With r2SCAN+rVV10, we obtain for a C atom (bonded to 3 H and C; one of 2 alike) of intact adsorbed ZnEt2 on hydroxylated MgO(111) (13.1 bridging OH/nm²) (coverage 1.09 per nm²) a shortest bond length C-H of 1.09 Å, a longest bond length C-H of 1.10 Å, a bond length C-C of 1.53 Å and a height above the adsorbate-free surface's top heavy atom of 4.3 Å. With r2SCAN+rVV10, we obtain for a C atom (bonded to 3 H and Hf, and to 2 Ru of the surface) of intact adsorbed HfCp2Me2 on clean (0001) surface of ruthenium (coverage 0.99 per nm²) (remark: partly dissociated, with a bond stretched by over 18%) a shortest bond length C-H of 1.11 Å, a longest bond length C-H of 1.15 Å, a bond length C-Hf of 2.57 Å, a shortest bond length C-Ru (to the surface) of 2.17 Å, a longest bond length C-Ru (to the surface) of 2.45 Å and a height above the adsorbate-free surface's top heavy atom of 1.9 Å. Calculations on a C atom (bonded to 3 H and B, and to Al of the surface) of intact adsorbed BMe3 on bare α-Al2O3(0001) (coverage 0.73 per nm²) with r2SCAN+rVV10 yield a shortest bond length C-H of 1.09 Å, a longest bond length C-H of 1.12 Å, a bond length C-B of 1.72 Å, a bond length C-Al (to the surface) of 2.13 Å and a height above the adsorbate-free surface's top heavy atom of 2.3 Å. With r2SCAN+rVV10, we obtain for a C atom (bonded to 3 H and N; one of 8 alike) of intact adsorbed Mo(NMe2)4 on HfO2 (amorphous, 6.7 surface OH per nm²) (coverage 0.84 per nm²) (remark: one small patch, and a learned potential made the glass; a lower magnetic state wasn't used; at best metastable, as a reacted form is lower) a shortest bond length C-H of 1.09 Å, a longest bond length C-H of 1.10 Å, a bond length C-N of 1.46 Å and a height above the adsorbate-free surface's top heavy atom of 1.7 Å.